Q: What does DFT (r2SCAN) give for NiBaPF in P4/nmm, #129 (+0.8% biaxial strain parallel to (001))?
A: The out-of-plane strain ε$_{⊥}$ for the (001) orientation is -0.840 %.

Q: What does DFT (r2SCAN) give for ordered InP$_{0.8}$Sb$_{0.2}$ in I$\bar{4}$m2, #119 (-3% biaxial strain parallel to (001))?
A: The out-of-plane strain ε$_{⊥}$ for the (001) orientation is 3.205 %.

Task: estimate the DFT (r2SCAN) result for In4SbPBi2 in I-4 (+1% biaxial strain in the (001) plane).
Answer: out-of-plane strain ε$_{⊥}$ for the (001) orientation -1.111 %

Q: What does DFT (r2SCAN) give for SnIrCa in P4/nmm, #129 (+3% biaxial strain parallel to (001))?
A: The out-of-plane strain ε$_{⊥}$ for the (001) orientation is -2.025 %.

Task: estimate the DFT (PBEsol) result for In$_{2}$BP$_{3}$ in I$\bar{4}$m2, #119 (-2.4% biaxial strain parallel to (001)).
Answer: out-of-plane strain ε$_{⊥}$ for the (001) orientation 1.965 %

Q: What does DFT (r2SCAN) give for In2GeTe in I-42d (-1.6% biaxial strain in the (001) plane)?
A: The out-of-plane strain ε$_{⊥}$ for the (001) orientation is 1.666 %.

Q: What does DFT (r2SCAN) give for Hg$_{4}$BeSe$_{5}$ in I$\bar{4}$, #82 (-1% biaxial strain parallel to (001))?
A: The out-of-plane strain ε$_{⊥}$ for the (001) orientation is 1.329 %.

Q: What does hybrid DFT (HSE06) give for ordered Cd$_{0.4}$Hg$_{0.4}$Zn$_{0.2}$S in I$\bar{4}$m2, #119 (-0.5% biaxial strain parallel to (001))?
A: The out-of-plane strain ε$_{⊥}$ for the (001) orientation is 0.672 %.